Simulation summary

When a surface Co atom (bonded to H and 9 Co; level with the adsorbate-free surface's top heavy atom; one of 2 alike) beside reacted BuSH (split into C4H9S (on Co) and H (on Co)) on bare Co(0001) slab (coverage 1.19 per nm²) is calculated with RPBE ΔSCF on r2SCAN+rVV10 geometries (remark: its lab check passed, but had no case like this; other products may be lower; about the mean of a spin-split line), the Co 2p3/2 CLS relative to the substrate component is -0.10 eV.

When a surface Co atom (bonded to H and 7 Si; 0.5 Å below the adsorbate-free surface's top heavy atom) beside reacted SiH3(NMe2) (split into C2H8NSi (on Co and Si) and H (on Co and Si)) on bare CoSi2(111), ending in a Si-Co-Si trilayer (coverage 0.91 per nm²) is calculated with r2SCAN ΔSCF on r2SCAN+rVV10 geometries (remark: its lab check passed, but had no case like this; other products may be lower), the Co 2p3/2 CLS relative to the substrate component is -0.09 eV, the Co 2p3/2 initial-state shift vs. the substrate line is 0.05 eV and the core-hole screening contribution to the Co 2p3/2 BE shift relative to the substrate signal is -0.14 eV.